Calculations on crystalline Hf3NbC4 on amorphous HfO2 with 2 O/nm² between them with r²SCAN (remark: a learned potential made the glass; this method failed its lab check) yield an effective work function of 5.027 eV.

Calculations on a Hf3Al gate electrode on a-HfSiO4 with r²SCAN (remark: a learned potential made the glass; this method failed a lab check: effective work function on HfO₂) yield an effective work function of 3.943 eV.

Calculations on largely disordered Pb3Mg on amorphous Al2O3 with 2 O/nm² between them with r²SCAN (remark: a learned potential made the glass; this method failed its lab check) yield an effective work function of 4.150 eV.

With r²SCAN, we obtain for a Sb3Be gate electrode on a-ZrO2 (remark: a learned potential made the glass; this method failed a lab check: effective work function on HfO₂) an effective work function of 4.044 eV.